Simulation summary

Within DFT-r2SCAN, an O vacancy capturing one H in amorphous Ga-Zn-O (Ga:Zn = 2:1) (site-averaged, Fermi level at the conduction band minimum (n-type limit), ½O$_{2}$ and ½H$_{2}$ references) (remark: a learned potential made the glass; not checked against measurements; some of its traps are shallow in r2SCAN, and may ionise in a larger cell) is found to have a formation energy (charge -1) of 4.71 eV. NH$_{2}$(ad) on a Rh(111) slab preloaded with 1.9 C5H4Et groups per nm² (in-plane cell area 1.57 nm²) was studied in RPBE//rev-vdW-DF2 (remark: the same calculation in rev-vdW-DF2 missed its lab check on clean surfaces), where its formation energy (against NH3(g) and H2(g)) equals 0.37 eV. C(ads) on tetragonal MoSi$_{2}$(112), Si-terminated was studied in r2SCAN+rVV10//rev-vdW-DF2 (remark: the same calculation in rev-vdW-DF2 missed its lab check; the surface itself rearranges), where its formation energy (against CH4(g) and H2(g)) equals 2.50 eV. Within DFT-r2SCAN, near-interfacial V_O in an amorphous HfO$_{2}$/In$_{3}$GaZn$_{2}$O$_{8}$ bilayer, both layers amorphous (a-In$_{3}$GaZn$_{2}$O$_{8}$ side, 1.7 Å from interface 1, local coordination 1 Ga + 2 In + 1 Zn, Fermi level at the valence band maximum of a-In$_{3}$GaZn$_{2}$O$_{8}$, O$_{2}$ molecule reference) (remark: one site in one model; not checked against measurements) is found to have a formation energy (charge +1) of 3.56 eV and a formation energy (charge 0) of 4.15 eV. Within HSE06 (relaxed in HSE06), amorphous InGaZnO$_{4}$ (quenching rate = 3 K/ps) containing one interstitial O$_{2}$ molecule (site next to a void, relaxing at q = 0 to triplet O$_{2}$ with no O–metal bonds, Fermi level at the CBM, referenced to gas-phase O$_{2}$) (remark: a learned potential made the glass; not checked against measurements, and a related check on crystals missed; without dispersion; one site in one model) is found to have a formation energy (charge 0) of 1.30 eV, a formation energy (charge -1) of 0.56 eV and a formation energy (charge -2) of 0.15 eV. Within r2SCAN+rVV10//rev-vdW-DF2, Ti(N(CH3)2)Cp adsorbed on Si-terminated C54-TiSi2(111) (remark: the same calculation in rev-vdW-DF2 missed its lab check) is found to have a formation energy (against Ti(s), CH4(g), NH3(g) and H2(g)) of 5.35 eV. the molecular O$_{2}$ interstitial defect in amorphous InZnO (In/Zn = 2/1) (at a site beside a void where it rests at charge 0 as a triplet O2 molecule, with O bonded to Zn at 2.33 Å, and O bonded to Zn at 2.35 Å, Fermi level at the conduction band minimum, against O2 gas) was studied in DFT-HSE06 (remark: a learned potential made the glass; not checked against measurements, and a related check on crystals missed; without dispersion; one site in one model), where its formation energy (charge 0) equals 1.32 eV. Within optB88-vdW//rev-vdW-DF2, the cyclic adsorbate cyclo[C(CC)CHCHC(CH)CHCH] on a Ru(0001) slab (remark: the same calculation in rev-vdW-DF2 missed its lab check) is found to have a formation energy (against CH4(g) and H2(g)) of 8.86 eV.